First-principles data

gas-phase oxidative addition Ir(MeCp) + CH4 → IrH(MeCp)(CH3)
functional: ωB97M-V//ωB97X-D3(BJ)
Eckart tunnelling factor κ for the highest singlet-path TS at 100 °C: 1
Eckart tunnelling factor κ for the highest singlet-path TS at 200 °C: 1
Eckart tunnelling factor κ for the highest singlet-path TS at 300 °C: 1
Eckart tunnelling factor κ for the highest singlet-path TS at 400 °C: 1

bulk solid InF3 [R-3c], etch reaction InF3(s) + 2 H2(g) → InH2F(g) + 2 HF(g)
functional: ωB97M-V//r2SCAN+rVV10
remark: only r2SCAN+rVV10 has a lab check's verdict
overall reaction energy per atom removed: 3.86 eV

unsupported 5-cation-layer ZrO2 (010) slab cleaved from the centrosymmetric orthorhombic Pbcn phase, bare slab, Miller indices for a 5.0 × 5.6 × 5.2 Å cell
functional: PBEsol on r2SCAN+rVV10 geometries
remark: not checked against measurements; the Pbcn crystal isn't quite a minimum; it may have no barrier to the lower form; only metastable
E_surf (mean of both faces): 2.4 J/m^2
ΔE_tot w.r.t. the bulk P21/c phase: 940.8 meV per cation
absolute vacuum-level difference between the two surfaces: 0.03 eV

bromellite (BeO), Ge substitutional on Be (GeBe), charge state 0, defect concentration 1×10²⁰ cm⁻³, orientational average
functional: HSE06 (partly with r2SCAN force constants) + T-matrix and Boltzmann transport
remark: the same calculation in r2SCAN missed its lab check
κL at 200 K: 139 W/m·K
κL at 400 K: 112 W/m·K
κL at 600 K: 86.7 W/m·K

amorphous multicomponent oxide with In, Ga and Zn cations in a mole ratio of 5:1:3, O atom (bonded to 4 In; to 3 In and 1 Zn without the defect; 3.92 Å from the defect) at an O vacancy holding two H (charge +2; as one H on metal and a hydroxyl; the missing O was bonded to 3 In and 1 Zn; nearest metals In at 2.1 Å, In at 2.1 Å, In at 2.6 Å, Zn at 2.7 Å and In at 3.6 Å)
functional: HSE06 on r2SCAN geometries
remark: such values missed their lab check; a learned potential made the glass; includes a lasting rearrangement of the glass
nuclear quadrupole coupling constant C_Q of ¹⁷O: 2.73 MHz

Ga_i in amorphous SiO2, charge state +3, EF at midgap, averaged over the lowest-energy site of each cell
functional: r2SCAN+rVV10 on r2SCAN geometries
remark: not checked against measurements; a learned potential made the glass
incorporation energy with respect to bulk Ga: 6.26 eV
solution energy relative to a free gallium atom: 3.23 eV

amorphous In-Ga mixed oxide with a molar In-to-Ga ratio of 1:1, O atom (bonded to 4 In at 2.10 to 2.16 Å), defect-free, melt-quenched sample 1
functional: LAK on r2SCAN geometries
remark: such values missed their lab check; a learned potential made the glass; the sign means little, as η is near 1
nuclear quadrupole coupling constant C_Q of ¹⁷O: -1.32 MHz

CCH2CH2C* → 2 CH2C* on Ir(111)
functional: rev-vdW-DF2
remark: not checked against measurements
reaction energy for separately adsorbed reactants and products: 0.07 eV